DFT results

binary-encounter-Bethe (BEB) theory on Hartree-Fock orbitals with an ωB97M-V threshold run on gaseous GaF2(OH), name: difluoro(hydroxo)gallium (remark: not checked against measurements) finished: total cross section for ionization by electron impact at 200 eV = 5.62 Å², total cross section for ionization by electron impact at 500 eV = 3.86 Å², total cross section for ionization by electron impact at 1000 eV = 2.53 Å²
r2SCAN run on a-InGaZnO (In:Ga:Zn = 1:4:1), Ga atom (bonded to 4 O; 2.42 Å from the defect) (the lower in coupling of 2 such) at interstitial H (charge -1; as a hydroxyl; nearest metals Ga at 2.4 Å, Ga at 2.4 Å, Ga at 2.4 Å, Ga at 2.5 Å and Ga at 2.8 Å) (remark: such values missed their lab check; a learned potential made the glass; it may ionize in a larger cell; metals trap two of the electrons, and in HSE06 such forms are almost never as stable as charge +1) finished: gallium-71 quadrupolar coupling C_Q = -18.4 MHz, EFG asymmetry parameter η = 0.26
r2SCAN run on interstitial O2 molecule in a-InGaO with In:Ga = 1:2, charge -1, as a superoxide ion, with O bonded to In at 2.22 Å, and O bonded to Ga at 2.06 Å (remark: a learned potential made the glass) finished: O–O bond distance = 1.324 angstrom, highest harmonic wavenumber of the defect with the host atoms frozen = 1186 cm-1, ⟨q_Bader⟩ of those O atoms = -0.38 e
PBEsol ΔSCF on r²SCAN+rVV10 geometries run on AlN(10-10) with coadsorbed OH and H, one on each first-layer Al and N atom, respectively, Si atom (in C3H9Si; bonded to 3 C, and to O of the surface) of the adsorbed product of the step O-H* + SiMe3(NMe2) → O-SiMe3* + HNMe2, surface coverage 1.08 nm⁻² (remark: not checked against measurements; the surface is metastable, as it has a lower form; the product may have lower forms) finished: Si 2p3/2 XPS chemical shift vs. Si bonded to N and 3 C in gas-phase DMATMS = -0.47 eV